Simulation summary

Formula & Symmetry & System & Functional & Remark & Ionization energy [eV] \\
\hline
PtSe2Br2 & - & neutral Se vacancy in a sheet, 20-atom cell & r²SCAN & doubtful & 6.4 \\
K$_2$OsBr$_6$ & C2/m & (110) surface, 17.6 Å film & r²SCAN & - & 5.4 \\
ZrTiO4 & C2/m & (001) surface, 21.7 Å film & GGA-PBEsol & - & 6.3 \\
InTe & R-3m & free-standing 2D crystal, 2 layers & rVV10 & - & 5.2 \\
In$_2$ZrSe$_3$ & P2$_1$/m & free-standing 2D crystal, 1 layer & r²SCAN+rVV10+SOC & - & 4.4 \\
W2SnS4Se2 & - & sheet & DFT-LDA & doubtful & 5.8 \\
Ni2SeS3 & P-3m1 & sheet, 1 layer & HISS & - & 6.1 \\
GeSiO4 & Cmmm & (010) surface, 6.1 Å film & DFT-LDA & - & 8.2 \\
MgGeO3 & - & (110) film, about 8 Å thick, with S for the outermost O & r²SCAN-L & - & 6.0 \\
TlTaSe$_3$ & Pnma & (001) surface, 14.7 Å film & HSE & - & 5.5 \\
Cs$_2$Al$_2$P$_2$S & C2/m & (010) surface, 7.9 Å film & GGA-PBEsol & - & 4.0 \\
Ag2CuSnSe4 & No. 82 & (100)-oriented surface, 11.7 Å film & HSE & - & 5.5 \\